1. NbAlPb₂O₆ [Fm3̄m, No. 225], (011̄5) slab: r²SCAN surface energy 0.95 J/m²
2. ScGeO [P4/nmm, No. 129], (102) slab: r²SCAN work function 3.88 eV